Simulation summary

Compound, Space group, Method, Result
KTl2LuF6, I4/m, r²SCAN shifted to the HSE06 gap, onset of direct absorption at 1 per μm 5.38 eV; computed onset above band gap 0.02 eV; onset of direct absorption at 10 per μm 6.03 eV; direct absorption at 589 nm 0.00 per μm; efficiency of an ideal solar cell 0.5 μm thick by direct absorption 0.0 %
La3CI5, "P-1, triclinic", HSE06 hybrid DFT, computed least direct gap 0.66 eV; computed band gap with spin-orbit coupling 0.54 eV; computed least direct gap with spin-orbit coupling 0.66 eV
NiAsS, "Pmn21, orthorhombic", r2SCAN meta-GGA, hydrostatic bulk modulus 104 GPa
Y2HfZn6 intermetallic, "P6/mmm, hexagonal", r2SCAN meta-GGA, computed band gap with spin-orbit coupling 0.00 eV
Mg3Sn2O7 (magnesium tin oxide), "Cmc21, orthorhombic", r2SCAN meta-GGA, mean Bader charge (Mg) 1.76 e; mean Bader charge (Sn) 2.56 e; mean Bader charge (O) -1.48 e
Nb2Mo2C3 (niobium molybdenum carbide), "C2/m, monoclinic", r2SCAN meta-GGA, elastic constant (C46) -14.9 GPa
LiNiUSe3 (lithium nickel uranium selenide), "P21/m, monoclinic", r2SCAN meta-GGA, states at the Fermi level per eV per atom of its element (Ni 3d) 1.23; states at the Fermi level per eV per atom of its element (U 6d) 0.076; states at the Fermi level per eV per atom of its element (U 5f) 0.62; states at the Fermi level per eV per atom of its element (Se 4p) 0.16
Pd4Ca2Ge3As, "P-4m2, tetragonal", r2SCAN meta-GGA, nearest neighbours (Pd–Ge) 2.46 Å; nearest neighbours (Pd–As) 2.54 Å; nearest neighbours (Ca–Pd) 3.29 Å
Rb4Au6S5, P-62c, HSE06 hybrid DFT, computed band gap 2.4 eV
BaIrAl2, R-3m, r2SCAN meta-GGA, "electrons per atom (filled shells, Ba 5p) 6.0; band centre from the Fermi level (filled shells, Ba 5p) -14.03 eV; electrons per atom (filled shells, Ir 5d) 8.3; band centre from the Fermi level (filled shells, Ir 5d) -2.66 eV; electrons per atom (filled shells, Al 3p) 2.4; band centre from the Fermi level (filled shells, Al 3p) -3.07 eV"
ordered SrIn0.5Ga1.5, "Fmmm, orthorhombic", r2SCAN meta-GGA, states at the Fermi level per eV per atom of its element (Sr 4d) 0.41; states at the Fermi level per eV per atom of its element (In 5s) 0.007; states at the Fermi level per eV per atom of its element (In 5p) 0.44; states at the Fermi level per eV per atom of its element (Ga 4s) 0.007; states at the Fermi level per eV per atom of its element (Ga 4p) 0.37
Sr2LaGe6 (strontium lanthanum germanide), "P6/mmm, hexagonal", r2SCAN meta-GGA, unscreened plasma energy of free electrons 4.50 eV; least unscreened plasma energy over polarisations 3.54 eV; lowest plasmon 13.32 eV; plasmonic quality −ε1/ε2 at 633 nm 0.29; sunlight absorbed by an opaque piece 40 %; daylight through a 10 nm film 25 %
CuScSnS3 (copper scandium tin sulfide), "Pnma, orthorhombic", r2SCAN meta-GGA, quadrupole coupling size (Sc) 3.81 MHz; highest NQR line (Sc) 0.763 MHz; field gradient Vzz (Sn) -12.8 ×10²¹ V/m²; field gradient's asymmetry (Sn) 0.86
Mg2InNbN4 (magnesium indium niobium nitride), "Pmn21, orthorhombic", HSE06 hybrid DFT, computed band gap 3.7 eV
CdS (cadmium sulfide), "P63mc, hexagonal", r²SCAN+rVV10, "electrons per atom (filled shells, Cd 4d) 10; band centre from the valence band top (filled shells, Cd 4d) -7.55 eV; electrons per atom (filled shells, S 3p) 5.2; band centre from the valence band top (filled shells, S 3p) -2.02 eV"
MgCu2GeSe4, "I-42m, tetragonal", r2SCAN meta-GGA, shear modulus 25.0 GPa; Young's modulus 66.3 GPa; Poisson ratio 0.33; density 4.96 g/cm³; hydrostatic bulk modulus 63.1 GPa; universal anisotropy index 0.89